Within DFT-LDA, a neutral vacant P site (next to 4 Al) in GaAl3P3As (R3m) (32-atom cell) is found to have a mean outward shift of the defect site's first shell of neighbours of -0.147 Å and a largest shift of a host atom of 0.339 Å. Neutral S on the Ni site in NiPS3 (C2/m) (30-atom cell) was studied in PBE+D3(BJ), where its mean outward shift of the defect site's first shell of neighbours equals 0.193 Å and its largest shift of a host atom equals 0.563 Å. Neutral Mg on the Ta site (site 1 of 2) in MgHfTa2O8 (C2) (24-atom cell) was studied in GGA-PBE, where its mean outward shift of the defect site's first shell of neighbours equals 0.159 Å and its largest shift of a host atom equals 0.198 Å. A neutral vacant Zr site (6-fold site) in Zr3Ta3Al2C4 (P-3m1) (36-atom cell) was studied in r2SCAN meta-GGA, where its mean outward shift of the defect site's first shell of neighbours equals 0.075 Å and its largest shift of a host atom equals 0.094 Å.